First-principles data

[PBEsol] α-cristobalite SiO2(101) with 4.9 single silanols per nm², band of the bend of OH bonded to Si (mixed with the Si-O stretch of OH bonded to Si; the higher in wavenumber of 2 such; one mode per cell) at the reacting site before the step O-HfCl3* + iPrOH → O-HfCl2(OiPr)* + HCl (earlier: HfCl4 binds at O-H and loses Cl as HCl), 1.6 nm² cell (remark: such values missed their lab check in r2SCAN+rVV10): ν̃_harm = 908 cm⁻¹
[r2SCAN+rVV10] (0001)-oriented α-Al2O3 with a hydroxylated surface (15.3 bridging OH sites/nm²), band of the O-H stretch of OH bonded to Hf (one mode per cell) at the reacting site after the step O-H* + O-Hf(OH)3* → (O)2Hf(OH)2* + H2O (earlier: HfCl4 binds at O-H and loses Cl as HCl, then H2O replaces the grafted group's Cl with OH, releasing HCl (three times)), cell covering 1.4 square nanometres (remark: such values missed their lab check in r2SCAN+rVV10; the product may have lower forms): ν̃_harm = 3855 cm⁻¹, anharmonic wavenumber estimated from a Morse potential = 3669 cm⁻¹, harmonic wavenumber after deuteration (H → D) = 2807 cm⁻¹